1. cubic La$_{2}$O$_{3}$(110) deposited on tetragonal AlGaAs$_{2}$(112) [zincblende (110)]: r²SCAN+rVV10 ideal work of separation (W$_{sep}$) 1.62 J m⁻², d$_{min}$ (film–substrate) 1.76 Å, interfacial dipole -3.25 eV
2. Ta4Mo3Fe (Pmmm): DFT-r2SCAN mean atomic volume 16.1 Å³/atom
3. I4/mcm Ba3SiO5(110) on P63mc ZnO(11-20): r²SCAN+rVV10 ideal work of separation (W$_{sep}$) 1.57 J m⁻², d$_{min}$ (film–substrate) 1.91 Å, interfacial dipole -2.08 eV
4. orthorhombic BaMgF$_{4}$(010) deposited on cubic MgO(100): r²SCAN+rVV10 ideal work of separation (W$_{sep}$) 0.703 J m⁻², d$_{min}$ (film–substrate) 2.04 Å, interfacial dipole -0.261 eV
5. AlOCl/WTeSe vdW heterojunction: HSE06 with r²SCAN's spin-orbit shift calculated band gap E$_{g}$ of WTeSe 1.49 eV, calculated band gap E$_{g}$ of AlOCl 7.51 eV
6. Zr$_{3}$C$_{2}$Sb (P6$_{3}$/mmc): DFT-r2SCAN mean atomic volume 16.3 Å³/atom
7. hexagonal MoC(11$\bar{2}$0) deposited on rhombohedral AlF$_{3}$(01$\bar{1}$2), lattice match 2: r²SCAN+rVV10 (remark: this method failed a lab check: work of separation) ideal work of separation (W$_{sep}$) 0.893 J m⁻²
8. cubic TiN(100) deposited on cubic TiPtGe(100): r²SCAN+rVV10 d$_{min}$ (film–substrate) 2.04 Å, interfacial dipole -1.67 eV
9. rhombohedral BaNiF$_{6}$(10$\bar{1}$0) deposited on hexagonal CdSe(11$\bar{2}$0): r²SCAN+rVV10 ideal work of separation (W$_{sep}$) 0.871 J m⁻², d$_{min}$ (film–substrate) 2.15 Å, interfacial dipole 1.40 eV
10. P63/mmc Ru(0001) on I4122 CdAs2(110), fit 2: r²SCAN+rVV10 with HSE06 band edges (remark: this method failed a lab check: a barrier's change between two metals on one substrate) n-type Schottky barrier 0.302 eV, p-type Schottky barrier 0.608 eV
11. GaAs–AlP$_{0.3125}$As$_{0.6875}$ heterointerface (substrate: GaAs(110)): HSE06 with spin–orbit coupling conduction-band edge of AlP0.3125As0.6875 above that of GaAs -0.00755 eV, valence-band edge of GaAs above that of AlP0.3125As0.6875 0.686 eV, calculated band gap E$_{g}$ of GaAs 1.30 eV, calculated band gap E$_{g}$ of AlP0.3125As0.6875 1.98 eV
12. Ta$_{2}$PdS$_{6}$ homobilayer: r²SCAN+rVV10 normal stiffness 63.4 GPa/nm, k$_{s}$ 26.0 GPa/nm, vertical gap between the layers' outermost atomic centres 2.27 Å
13. Fm-3m LaBi(100) on P63/mmc GaS(0001): r²SCAN+rVV10 (remark: this method failed a lab check: work of separation) ideal work of separation (W$_{sep}$) 0.302 J m⁻²
14. Al3W on amorphous Al2O3: r²SCAN with HSE06 band edges (remark: a learned potential made the glass; doubtful) p-type Schottky barrier 4.55 eV
15. I4/mmm WSi2(001) on Fm-3m NdTe(100): r²SCAN+rVV10 ideal work of separation (W$_{sep}$) 2.27 J m⁻², d$_{min}$ (film–substrate) 3.12 Å, ΔΦ (WSi$_{2}$ relative to NdTe) 1.57 eV
16. Cmcm TaB(111) on Fm-3m Cu(111), fit 2: r²SCAN+rVV10 ideal work of separation (W$_{sep}$) 3.63 J m⁻², d$_{min}$ (film–substrate) 2.15 Å, ΔΦ (TaB relative to Cu) -0.664 eV
17. SiC(110) (F$\bar{4}$3m) covered by tetragonal AgAlTe$_{2}$(110): r²SCAN+rVV10 with HSE06 band edges valence-band edge of AgAlTe$_{2}$ above that of SiC 0.848 eV, conduction-band edge of AgAlTe$_{2}$ above that of SiC 0.586 eV
18. cubic GaP(110) deposited on cubic BN(110): r²SCAN+rVV10 ideal work of separation (W$_{sep}$) 0.364 J m⁻², d$_{min}$ (film–substrate) 1.83 Å, interfacial dipole -0.586 eV
19. trigonal SnSe$_{2}$(0001) covered by hexagonal BN(0001): r²SCAN+rVV10 with HSE06 band edges valence-band edge of BN above that of SnSe$_{2}$ -0.450 eV, conduction-band edge of BN above that of SnSe$_{2}$ 3.80 eV
20. hexagonal YSi$_{2}$(10$\bar{1}$0) deposited on tetragonal Ta$_{2}$Ni(101): r²SCAN+rVV10 ideal work of separation (W$_{sep}$) 4.21 J m⁻², d$_{min}$ (film–substrate) 2.20 Å, ΔΦ (YSi$_{2}$ relative to Ta$_{2}$Ni) 0.152 eV
21. HfV/amorphous HfO$_{2}$ interface: DFT-r2SCAN (remark: a learned potential made the glass; this method failed a lab check: effective work function on HfO₂) effective work function (EWF) 3.62 eV
22. Sn$_{0.125}$Ge$_{0.875}$–Si$_{0.71875}$Ge$_{0.1875}$Sn$_{0.09375}$ heterointerface (substrate: Si$_{0.5}$Ge$_{0.5}$(001)): HSE06 with spin–orbit coupling valence-band edge of Sn0.125Ge0.875 above that of Si0.71875Ge0.1875Sn0.09375 0.734 eV, calculated band gap E$_{g}$ of Si$_{0.71875}$Ge$_{0.1875}$Sn$_{0.09375}$ 0.832 eV
23. cubic ScSb(100) deposited on orthorhombic Na$_{2}$PtO$_{2}$(010): r²SCAN+rVV10 (remark: this method failed a lab check: work of separation) ideal work of separation (W$_{sep}$) 0.919 J m⁻²
24. tetragonal MoO$_{2}$(100)/monoclinic Ta$_{2}$O$_{5}$(100) interface, lattice match 2: r²SCAN+rVV10 with HSE06 band edges (remark: this method failed a lab check: a barrier's change between two metals on one substrate) n-type Schottky barrier 1.81 eV, p-type Schottky barrier 2.88 eV